Computed values

Task: estimate the r2SCAN meta-GGA result for Pb_Al in ordered Ga0.25Al0.75P (P-43m, No. 215) (ordered phase of the alloy) (remark: this charge state isn't settled).
Answer: distance between Pb and its nearest neighbor P in the 0 charge state 2.64 Å and Pb off-site displacement, q = 0 0.01 Å

Task: estimate the r²SCAN+rVV10 result for the etch step (*NH)SiF(CH3)2 + HF(g) + NH3(g) → *NH2 + NH3(g) + SiF2(CH3)2(g) (HF breaking the last Si-N back bond, with NH3 as the proton's relay) on α-cristobalite SiO2 cut along the (101) plane and hydroxylated to 4.9 Q³ Si–OH groups per nm² (in-plane cell area of 1.63 nm²) (remark: this method missed its lab check on barriers; a higher saddle may lie on the way).
Answer: barrier height relative to the separated reactants -1.05 eV and reverse barrier height measured from the adsorbed product state 0.32 eV